* YAlN2 (Pna21): r²SCAN with independent particles and HSE06's gap, at long wavelengths static birefringence Δn (IPA) 0.053, long-wavelength refractive index (IPA) 2.25
* CdIn2Se2S2 (P-42m): r²SCAN+rVV10 formation enthalpy -0.73 eV/atom
* Bi4As3Se (Pm): the bands' velocities (r²SCAN, with PBEsol's spin-orbit correction) plasma frequency ωp (r²SCAN, with any spin-orbit correction) 3.59 eV
* ZnAl2O4 spinel (Fd-3m): strained cells' levels (r²SCAN, without spin-orbit coupling) electron deformation potential 8.2 eV
* HfTi2Ge (Cmcm): DFT-r2SCAN ρ 8.08 g/cm³, formation energy with respect to competing phases 55 meV atom⁻¹, cohesive energy of the solid 5.41 eV/atom, total density of states (TDOS) at EF 0.85 per eV per atom
* MgBe2Te3 (Imm2): DFT-PBEsol formation enthalpy -0.47 eV/atom
* B2 ScZn: DFT-r2SCAN elastic shear modulus 51 GPa, modulus of elasticity in tension 127 GPa
* Bi2Ge3O9 (P63/m): r²SCAN+rVV10 ρ 6.31 g/cm³, formation energy with respect to competing phases 36 meV atom⁻¹, cohesive energy of the solid 4.76 eV/atom